DFT results

At the r2SCAN level, Ba2 Ca1 Zn6 in P6/mmm shows an enthalpy of formation of -0.2 eV atom⁻¹.

According to r2SCAN+rVV10 shifted to the HSE06 gap, C<sub>13</sub>H<sub>20</sub>ClGaN<sub>2</sub>O<sub>2</sub> in P-1 has an absorption threshold for vertical transitions at α = 1 μm⁻¹ of 3.94 eV, a calculated optical absorption onset relative to E<sub>g</sub> of 0.02 eV, an absorption threshold for vertical transitions at α = 10 μm⁻¹ of 4.11 eV, an α at 589 nm (direct transitions only) of 0.00 per μm and an ideal solar cell efficiency η (thickness L = 0.5 μm, direct absorption) of 0.0 %.

At the r2SCAN+rVV10 level, C9H10N4O2 in P-1 shows an enthalpy of formation of -0.1 eV atom⁻¹.

At the r2SCAN+rVV10 level, Ag1 As1 Fr2 in Cmcm shows an E_above_hull of 0.0 meV atom⁻¹, a volumetric mass density of 6.96 g cm⁻³ and a formation energy with SOC of -0.438 eV atom⁻¹.

At the r2SCAN+U level, Mn1 O6 Sr2 Te1 in P2<sub>1</sub>/c shows a modulus of elasticity in shear of 62.6 GPa, a tensile modulus of 162 GPa, a Poisson ratio of 0.30, a volumetric mass density of 5.78 g cm⁻³, an inverse volume compressibility of 134 GPa and a universal anisotropy factor A<sub>U</sub> of 0.13.

According to r2SCAN+rVV10, K3GdP2 in Ibam has a magnetization of 0.40 T.

According to r2SCAN, Ac2PtO4 in Cmce has a number of 5d electrons per platinum atom in filled states of 8.3, a DOS-weighted average of E − E<sub>VBM</sub> over occupied Pt 5d states of -2.51 eV, a number of 6d electrons per actinium atom in filled states of 1.1, a DOS-weighted average of E − E<sub>VBM</sub> over occupied Ac 6d states of -2.58 eV, a number of 5f electrons per actinium atom in filled states of 0.4 and a DOS-weighted average of E − E<sub>VBM</sub> over occupied Ac 5f states of -1.99 eV.

According to r2SCAN, Ru4 Ta5 W1 in P4/mmm has a distance between the nearest tantalum and ruthenium atoms of 2.72 Å and a distance between the nearest tantalum and tungsten atoms of 2.75 Å.

According to r2SCAN, Sc2ZnIn in P4/mmm has an interband ε<sub>2</sub> at 3 eV of 14 and an interband ε<sub>2</sub> at 5 eV of 8.9.

At the HSE06 level, C14H19NO4 in P-1 shows a calculated energy gap of 4.6 eV.

At the r2SCAN level, P2 Pd8 Y1 in C2/m shows an absorption cross section per particle volume (C<sub>abs</sub>/V) for a small sphere immersed in water, 400 to 700 nm of 19 μm²/μm³ and an absorption cross section per particle volume (C<sub>abs</sub>/V) for a small sphere immersed in water, 700 to 1350 nm of 4.7 μm²/μm³.

According to r2SCAN, SrRuAl11 in C2/m has an elastic modulus c<sub>44</sub> of 48.7 GPa, an elastic modulus c<sub>55</sub> of 51.0 GPa, an elastic modulus c<sub>66</sub> of 60.2 GPa, an elastic modulus c<sub>15</sub> of -2.7 GPa, an elastic modulus c<sub>25</sub> of -9.4 GPa and an elastic modulus c<sub>35</sub> of 3.5 GPa.